Calculated properties

compound, case, functional, remark, result
the reaction SiF2I* → SiF2* + I* on Si-terminated HfSi(210) (axes b < c < a), -, optB88-vdW//rev-vdW-DF2, the same calculation in rev-vdW-DF2 missed its lab check, activation barrier from the adsorbed reactant 0.07 eV
"loss of one H atom from adsorbed CCHCH2CHCCH2CH2CO to the Pt(111) surface, leaving CCHCH2CHCCHCH2CO* and H*", -, rev-vdW-DF2, this method missed its lab check, activation barrier from the adsorbed reactant 1.01 eV
reaction Hf(NH2)CpCl2* → Hf(NH2)Cl2* + (Cp)* on Hf/N-terminated HfN(100), -, r2SCAN+rVV10//rev-vdW-DF2, "the same calculation in rev-vdW-DF2 missed its lab check; close to its periodic image, so may depend on the cell's size", activation barrier from the adsorbed reactant 0.84 eV
decomposition step of surface-bound cyclic CH2CHCHCHCHCHCHCH to cyclic CCHCH2CHCHCHCHCH plus adsorbed H on Rh(100), -, rev-vdW-DF2, this method missed its lab check, activation barrier from the adsorbed reactant 0.68 eV
the reaction SiCl4* → SiCl3* + Cl* on Si-terminated TaSi2(10-12) precovered with 7.9 Cl per nm², 1.53 nm² cell, r2SCAN+rVV10//rev-vdW-DF2, "the same calculation in rev-vdW-DF2 missed its lab check on clean surfaces' barriers; the surface itself rearranges; the layer rearranges into a lower form than its reference; the layer has a lower arrangement that the search missed; the barrier may be too high, as the path starts above the reactants' lowest state; counts from the reactant's rearranged layer; the top may be too high, as its layer is in a higher form than the reactant's; may include a further rebuilding of the surface; DFT didn't follow the whole path", activation barrier from the adsorbed reactant 2.50 eV
reaction Ni(cyclo[CCHCHCHCH])(NO)* → Ni(NO)* + cyclo[CCHCHCHCH]* on Ni/Si-terminated NiSi(010) (axes b < a < c), -, RPBE//rev-vdW-DF2, "an adsorbate's ring lies on the surface, and has nearly left its metal", activation barrier from the adsorbed reactant 0.05 eV
the reaction Al(dmap)Cl2* → Al(dmap)Cl* + Cl* on Al-terminated NiAl(100), dmap: 1-dimethylamino-2-propoxide, optB88-vdW//rev-vdW-DF2, the same calculation in rev-vdW-DF2 missed its lab check, activation barrier from the adsorbed reactant 0.04 eV; energy of the transition state relative to the gas-phase reactant -2.65 eV
CO_ad → C_ad + O_ad on Si/Ti-terminated Ti5Si3(0001), -, r2SCAN+rVV10//rev-vdW-DF2, "the same calculation in rev-vdW-DF2 missed its lab check; run without spin, with rev-vdW-DF2's change with spin added; the program warned about an electronic state", activation barrier from the adsorbed reactant 0.98 eV; energy of the transition state relative to the gas-phase reactant -1.77 eV
reaction AlH3(N(CH3)3)* → AlH2(N(CH3)3)* + H* on Al-terminated Al3Ta(110) precovered with 3.6 N(CH3)2 per nm², 1.4 nm² cell, rev-vdW-DF2, "this method missed its lab check on clean surfaces' barriers; an adsorbed state may be short-lived; the layer rearranges into a higher form than its reference, and a lower one may exist; only an estimate, as no saddle converged; the top lies below the separated reactants or products", activation barrier from the adsorbed reactant -0.09 eV
Co(CO)2(NO)(ads) → Co(CO)2(ads) + NO(ads) on mixed-terminated (Co/Si) CoSi2(110), -, rev-vdW-DF2, this method missed its lab check, activation barrier from the adsorbed reactant 0.59 eV
reaction ScCp3* → Sc(cyclo[CCHCHCHCH])Cp2* + H* on Al/Sc-terminated Al3Sc(111) precovered with 6.9 H per nm², 2.03 nm² cell, r2SCAN+rVV10//rev-vdW-DF2, "the same calculation in rev-vdW-DF2 missed its lab check on clean surfaces' barriers; the surface itself rearranges; the search may have missed a lower arrangement of the layer; only an estimate, as no saddle converged", "activation barrier from the adsorbed reactant 0.71 eV; energy of the transition state less that on the clean surface, both relative to the gas 0.16 eV"
"NbCl5* dissociation to NbCl4* + Cl* over Si-precovered, Si-terminated NbSi2(10-12) (13.7 adatoms/nm²)", 1.53 nm² cell, RPBE//rev-vdW-DF2, a ligand has nearly left the adsorbed molecule; the layer has a lower arrangement that the search missed; the surface itself rearranges, activation barrier from the adsorbed reactant 0.12 eV
reaction MoH2Cp2* → MoHCp2* + H* on Si-terminated tetragonal MoSi2(112) precovered with 3.6 N(CH3)2 per nm², 1.65 nm² cell, r2SCAN+rVV10//rev-vdW-DF2, the same calculation in rev-vdW-DF2 missed its lab check on clean surfaces' barriers, activation barrier from the adsorbed reactant 0.75 eV
reaction Zr(CH3O)(MeCp)2(CH3)* → Zr(CH3O)(MeCp)2(CH2)* + H* on Si-terminated ZrSi2(021) (axes c < a < b), -, optB88-vdW//rev-vdW-DF2, the same calculation in rev-vdW-DF2 missed its lab check, activation barrier from the adsorbed reactant 0.77 eV; energy of the transition state relative to the gas-phase reactant -0.73 eV
the reaction Si2H6* → SiH3SiH2* + H* on Mo(110) precovered with 6.2 I per nm², 1.12 nm² cell, rev-vdW-DF2, this method missed its lab check on clean surfaces' barriers; it may split as it lands; the saddle is mainly another motion than the bond's breaking; a reactant or product has no intact minimum, activation barrier from the adsorbed reactant 0.08 eV
the reaction SiF* → F* + Si* on Si-terminated tetragonal WSi2(112) precovered with 4.8 Cl per nm², 1.24 nm² cell, rev-vdW-DF2, this method missed its lab check on clean surfaces' barriers, "activation barrier from the adsorbed reactant 1.41 eV; energy of the transition state less that on the clean surface, both relative to the gas 0.59 eV"